First-principles data

Within r2SCAN+D3(BJ)-ATM, Zn2GeSiP4 (space group I-4) is found to have an E_form of -0.34 eV per atom.
Within r2SCAN+SOC, RbAgNa2SeS (space group Imm2, No. 44) is found to have an E_form of -0.84 eV per atom.
NiTiAl2 (space group P3m1, No. 156) was studied in rSCAN, where its E_form equals -0.17 eV per atom.
PbSnO3 (space group R-3, No. 148) was studied in MACE-MPA-0 (machine-learned potential) (remark: doubtful: it relaxed to a cell whose proportions differ from the given one's by over 8%), where its E_form equals -1.61 eV per atom.